According to HSE06 hybrid DFT, Rb3Mg2I2Br5 (space group I4/mmm) has a calculated bandgap of 4.1 eV.